Within r2SCAN+rVV10, the rubidium magnesium gold selenide RbMgAuSe2 in Cmme is found to have an electron band mass of 0.36 mₑ.

Within r2SCAN+rVV10, C2H2CdIN3S in Pbcn is found to have an electron band mass of 4.50 mₑ.

SrVSbO6 in P-31c was studied in DFT-r2SCAN, where its electron band mass equals 1.40 mₑ.

Tl3TcBr7 in Cm was studied in r2SCAN+rVV10, where its electron band mass equals 6.00 mₑ.